DFT results

r2SCAN+rVV10 run on polar o-phase HfO2 with Si replacing 6.25% of the cations plane by plane, in adjacent cation planes normal to its b axis, stress-free Hf30Si2O64 supercell, uniform polarization switching with interchange of the polar and nonpolar layers (remark: not checked against measurements) finished: polarization reversal barrier = 3.5 meV per formula unit, ΔE(reversed − initial), same dopant site occupancy = -25.1 meV per formula unit, ½ΔP on switching, c-axis component = 37.1 μC/cm²
r2SCAN+rVV10 run on polar orthorhombic (Pca21) Hf0.5Zr0.5O2 with Ta on 6.25% of the cation sites and N on 3.12% of the anion sites, stress-free, one quasi-random Hf15Zr15Ta2O62N2 cell, uniform polarization reversal with oxygen crossing the cation planes, through Pbcm (remark: not checked against measurements) finished: polarization reversal barrier = 148.8 meV per formula unit, ΔE(reversed − initial), same dopant site occupancy = 6.6 meV per formula unit, ½ΔP on switching, c-axis component = 67.2 μC/cm²
r2SCAN+rVV10 run on wurtzite Al0.75Sc0.25N containing 8.33 at.% gallium relative to total cations, (0001) epitaxial film, biaxial strain of +2%, alloy modelled by one Al32Sc12Ga4N48 SQS, spatially uniform P reversal passing through hexagonal BN-like layers (remark: not checked against measurements) finished: polarization reversal barrier = 180.6 meV per formula unit, ΔE(reversed − initial), same dopant site occupancy = 4.7 meV per formula unit
r2SCAN+rVV10 run on polar o-Hf0.5Zr0.5O2 with 3.12% of the cations replaced by Ca and 1.56% of the O sites left vacant as compensation, (111) film with εxx = εyy = -1% in the film plane, one Zr16Hf15CaO63 SQS supercell, homogeneous reversal, former spacer layers carrying the polarization afterwards and former polar layers acting as spacers (remark: not checked against measurements) finished: polarization reversal barrier = 53.8 meV per formula unit, ΔE(reversed − initial), same dopant site occupancy = 21.6 meV per formula unit, ½ΔP on switching, c-axis component = 51.1 μC/cm², spontaneous polarization along the film normal = 30.1 μC/cm²
DFT (PBEsol) run on polar orthorhombic (Pca21) HfO2, coherent (nucleation-free) switching with polar-spacer role reversal, (011) film, +2% biaxial strain (remark: not checked against measurements) finished: polarization reversal barrier = 82.3 meV per formula unit, ½ΔP on switching, c-axis component = 48.9 μC/cm²
DFT-LDA run on polar orthorhombic Hf0.5Zr0.5O2 with Ce substituting for 6.25% of the cations, (001) thin film, +2% epitaxial strain, one Hf15Zr15Ce2O64 SQS supercell, lowest unconstrained path found for ferroelectric switching of 32 f.u. (remark: not checked against measurements; the path passes a structure below both polar states; its saddle is one of uniform reversal) finished: polarization reversal barrier = 24.0 meV per formula unit
DFT (PBEsol) run on polar o-HfO2 with 12.5% of the cations replaced by Sm and 3.12% of the O sites left vacant as compensation, stress-free, one Hf28Sm4O62 SQS, homogeneous ferroelectric reversal, oxygen shifting across the cation planes via the Pbcm phase (remark: not checked against measurements) finished: polarization reversal barrier = 172.8 meV per formula unit, ΔE(reversed − initial), same dopant site occupancy = 26.2 meV per formula unit, ½ΔP on switching, c-axis component = 69.1 μC/cm²
r2SCAN+rVV10 run on Pca2₁ HfO2 with 3.12% Nb on cation sites and 1.56% N on anion sites, mechanically free, single SQS configuration Hf31NbO63N, uniform polarization flip, spacer layers turn polar and polar layers turn into spacers (remark: not checked against measurements; another path to the same state is lower) finished: polarization reversal barrier = 87.0 meV per formula unit
r2SCAN meta-GGA run on ZnO (wurtzite), Mg content 50% of all cation sites, adjacent basal planes filled in turn by Mg, stress-free Zn24Mg24O48 supercell, lowest-barrier unconstrained polarization reversal pathway found in 48 f.u. (remark: not checked against measurements; its saddle is one of uniform reversal) finished: polarization reversal barrier = 39.2 meV per formula unit
DFT (PBEsol) run on wurtzite GaN containing 50 at.% scandium relative to total cations, (0001) thin film, -1% epitaxial strain, one Ga24Sc24N48 SQS supercell, lowest unconstrained path found for ferroelectric switching of 48 f.u. (remark: not checked against measurements) finished: polarization reversal barrier = 69.0 meV per formula unit
r2SCAN meta-GGA run on wurtzite GaN with Ca on 4.17% of the cation sites and Ti on 4.17% of the cation sites, stress-free, one quasi-random Ga44Ca2Ti2N48 cell, uniform polarization reversal through the layered hexagonal structure (remark: not checked against measurements) finished: polarization reversal barrier = 428.8 meV per formula unit, ΔE(reversed − initial), same dopant site occupancy = 2.6 meV per formula unit, ½ΔP on switching, c-axis component = 130.7 μC/cm²
HSE06 on r2SCAN+rVV10 geometries run on polar orthorhombic (Pca21) HfO2 with Be on 3.12% of the cation sites and compensating vacancies on 1.56% of the O sites, stress-free, one quasi-random Hf31BeO63 cell, uniform polarization reversal through the tetragonal structure (remark: not checked against measurements; the tetragonal structure is distorted) finished: polarization reversal barrier = 51.6 meV per formula unit
HSE06 on r2SCAN+rVV10 geometries run on polar o-Hf0.5Zr0.5O2 with 6.25% of the cations replaced by Sc and 1.56% of the O sites left vacant as compensation, (001) thin film, -1% epitaxial strain, one Hf15Zr15Sc2O63 SQS supercell, lowest unconstrained path found for ferroelectric switching of 32 f.u. (remark: not checked against measurements; the path passes a structure below both polar states) finished: polarization reversal barrier = 32.8 meV per formula unit
r2SCAN+rVV10 run on polar orthorhombic (Pca21) Hf0.5Zr0.5O2 with La on 6.25% of the cation sites and compensating vacancies on 1.56% of the O sites, stress-free, one quasi-random Hf15Zr15La2O63 cell, lowest unconstrained path found for polarization reversal in 32 formula units (remark: not checked against measurements) finished: polarization reversal barrier = 39.6 meV per formula unit
r2SCAN+rVV10 run on wurtzite-structure Al0.67Sc0.33N with 12.5% cation-site occupancy by silicon and 4.17% charge-compensating metal-site vacancies, stress-free, single Al24Sc16Si6N48 special quasirandom structure, lowest-barrier path found without constraints for polarization reversal in 48 formula units (remark: not checked against measurements) finished: polarization reversal barrier = 42.3 meV per formula unit
HSE06 on r2SCAN+rVV10 geometries run on wurtzite GaN containing 25 at.% scandium relative to total cations, (0001) epitaxial film, biaxial strain of +3%, alloy modelled by one Ga36Sc12N48 SQS, spatially uniform P reversal passing through hexagonal BN-like layers (remark: not checked against measurements) finished: polarization reversal barrier = 249.4 meV per formula unit
DFT-LDA run on wurtzite GaN containing 41.7 at.% indium relative to total cations, stress-free, single Ga28In20N48 special quasirandom structure, lowest-barrier path found without constraints for polarization reversal in 48 formula units (remark: not checked against measurements) finished: polarization reversal barrier = 109.5 meV per formula unit
DFT-LDA run on wurtzite ZnO containing 66.7 at.% magnesium relative to total cations, (0001) epitaxial film, biaxial strain of 0%, alloy modelled by one Mg32Zn16O48 SQS, spatially uniform P reversal passing through hexagonal BN-like layers (remark: not checked against measurements) finished: polarization reversal barrier = 135.3 meV per formula unit, ΔE(reversed − initial), same dopant site occupancy = -0.3 meV per formula unit
HSE06 on r2SCAN+rVV10 geometries run on polar o-phase (Pca21) HfO2 containing uncompensated O vacancies at a site concentration of 3.12%, (111) film at -2% biaxial strain, Hf32O62 cell, uniform polarization reversal with oxygen crossing the cation planes, through Pbcm (remark: not checked against measurements) finished: polarization reversal barrier = 158.9 meV per formula unit
r2SCAN+rVV10 run on wurtzite AlN containing 25 at.% scandium relative to total cations, (0001) thin film, +2% epitaxial strain, one Al36Sc12N48 SQS supercell, lowest unconstrained path found for ferroelectric switching of 48 f.u. (remark: not checked against measurements) finished: polarization reversal barrier = 64.4 meV per formula unit
HSE06 on r2SCAN+rVV10 geometries run on polar orthorhombic (Pca21) ZrO2, (001) film, ε_biax = +1%, homogeneous ferroelectric switching with a tetragonal intermediate structure (remark: not checked against measurements) finished: polarization reversal barrier = 41.8 meV per formula unit
HSE06 on r2SCAN+rVV10 geometries run on polar orthorhombic Hf0.5Zr0.5O2 with Ti substituting for 3.12% of the cations, zero stress, single Zr16Hf15TiO64 SQS, homogeneous polarization switching via the tetragonal phase (remark: not checked against measurements) finished: polarization reversal barrier = 51.9 meV per formula unit
DFT (PBEsol) run on polar orthorhombic (Pca21) HfO2 with Sc on 3.12% of the cation sites and F on 1.56% of the anion sites, stress-free, one quasi-random Hf31ScO63F cell, lowest unconstrained path found for polarization reversal in 32 formula units (remark: not checked against measurements) finished: polarization reversal barrier = 57.8 meV per formula unit
HSE06 on r2SCAN+rVV10 geometries run on polar o-HfO2 with 3.12% of the cations replaced by Ba and 1.56% of the O sites left vacant as compensation, uniform cation-plane-crossing switching path through Pbcm (oxygen crosses), (111) film, ε_biax = -2%, one quasirandom Hf31BaO63 cell (remark: not checked against measurements) finished: polarization reversal barrier = 159.1 meV per formula unit
r2SCAN meta-GGA run on polar o-ZrO2 with 9.38% of the cations replaced by Pb and 4.69% of the O sites left vacant as compensation, stress-free, one Zr29Pb3O61 SQS, homogeneous ferroelectric reversal, oxygen shifting across the cation planes via the Pbcm phase (remark: not checked against measurements) finished: polarization reversal barrier = 114.9 meV per formula unit, ΔE(reversed − initial), same dopant site occupancy = 1.1 meV per formula unit, ½ΔP on switching, c-axis component = 63.6 μC/cm²
DFT-LDA run on wurtzite Al0.75Sc0.25N containing 16.7 at.% yttrium relative to total cations, (0001) epitaxial film, biaxial strain of -1%, alloy modelled by one Al28Sc12Y8N48 SQS, spatially uniform P reversal passing through hexagonal BN-like layers (remark: not checked against measurements) finished: polarization reversal barrier = 241.7 meV per formula unit, ΔE(reversed − initial), same dopant site occupancy = -2.1 meV per formula unit
r2SCAN+rVV10 run on La-substituted wurtzite AlN (16.7% of all cation sites) with substitution limited to every second c-plane cation layer, stress-free Al40La8N48 supercell, lowest-barrier unconstrained polarization reversal pathway found in 48 f.u. (remark: not checked against measurements) finished: polarization reversal barrier = 59.1 meV per formula unit
r2SCAN meta-GGA run on (Mg, Hf)-codoped w-AlN with Mg on 12.5% and Hf on 12.5% of cation sites, stress-free, single Al36Mg6Hf6N48 special quasirandom structure, lowest-barrier path found without constraints for polarization reversal in 48 formula units (remark: not checked against measurements) finished: polarization reversal barrier = 63.4 meV per formula unit
r2SCAN+rVV10 run on wurtzite Al0.75Sc0.25N containing 8.33 at.% boron relative to total cations, (0001) thin film, -2% epitaxial strain, one Al32Sc12B4N48 SQS supercell, lowest unconstrained path found for ferroelectric switching of 48 f.u. (remark: not checked against measurements) finished: polarization reversal barrier = 57.0 meV per formula unit
DFT (PBEsol) run on wurtzite Al0.67Sc0.33N with La on 8.33% of the cation sites, (0001) film at +3% biaxial strain, one quasi-random Al28Sc16La4N48 cell, uniform polarization reversal through the layered hexagonal structure (remark: not checked against measurements) finished: polarization reversal barrier = 112.8 meV per formula unit, ΔE(reversed − initial), same dopant site occupancy = 11.2 meV per formula unit, ½ΔP on switching, c-axis component = 81.1 μC/cm²
r2SCAN+rVV10 run on polar orthorhombic (Pca21) HfO2 with Al on 6.25% of the cation sites and Nb on 6.25% of the cation sites, stress-free, one quasi-random Hf28Al2Nb2O64 cell, uniform polarization reversal with oxygen crossing the cation planes, through Pbcm (remark: not checked against measurements) finished: polarization reversal barrier = 154.0 meV per formula unit, ΔE(reversed − initial), same dopant site occupancy = 3.2 meV per formula unit, ½ΔP on switching, c-axis component = 74.0 μC/cm²
DFT (PBEsol) run on (Ca, Zr)-codoped w-GaN with Ca on 25% and Zr on 25% of cation sites, stress-free, single Ga24Ca12Zr12N48 special quasirandom structure, lowest-barrier path found without constraints for polarization reversal in 48 formula units (remark: not checked against measurements) finished: polarization reversal barrier = 37.2 meV per formula unit